Calculated properties

crystal & space group & functional & remark & result & lab value \\
\hline
SrNi4Ge3 & P4/mmm & r²SCAN & - & bulk modulus K 101 GPa & - \\
orthorhombic Ag3F8 & Cmce, #64 & r²SCAN & - & formation energy from the elements -1.18 eV atom⁻¹ & - \\
tetragonal Cu5ScS4 & P-42m, #111 & r²SCAN & - & formation energy from the elements -0.61 eV atom⁻¹ & - \\
Li3AlP2 & I-42d & DD-RSH-CAM & - & theoretical DD-RSH-CAM minimum direct gap minus fundamental gap 0.00 eV & - \\
monoclinic calcium strontium orthosilicate & P2_1/c, #14 & HSE06 & - & theoretical band gap E_g 6.22 eV & - \\
tetragonal Ba2NiF6 & I4/mmm, #139 & r²SCAN+rVV10 & - & bulk modulus K 74 GPa & - \\
monoclinic cesium perchlorate & P2_1/m, #11 & HSE06 & - & theoretical direct band gap 7.73 eV & - \\
Mg(OH)2 & Fdd2 & vdW-DF-cx & - & volumetric mass density 2.63 g/cm³ & Mg(OH)2 (brucite, P-3m1): density 2.4 g/cm³ (synthetic) \\
hexagonal MoTc4N3 & P-6m2, #187 & PBEsol & metallic, and in good metals electrons carry most of the heat & Debye average elastic wave velocity (v_m) 4.76 km/s; max. P-wave velocity V_P over all directions 8.08 km/s; minimum acoustic velocity v_min over all propagation directions 3.97 km/s; longitudinal acoustic impedance of the polycrystalline aggregate 79.8 MRayl; Cahill minimum thermal conductivity κ_min at 300 K 1.42 W/m-K & - \\
orthorhombic K2FeO3 & Cmcm, #63 & r²SCAN & the magnetic order is undecided & largest atomic magnetic moment 2.88 Bohr magnetons; net magnetization 0.00 T; min(E_non-FM) − E_FM -1 meV per magnetic atom & - \\
monoclinic RbCoO2 & P2_1/c, #14 & r²SCAN+U+rVV10 & - & total magnetic moment per atom 0.00 Bohr magnetons per atom & - \\
TaW2Tc & I-4 & r²SCAN & - & total magnetic moment per atom 0.00 Bohr magnetons per atom & - \\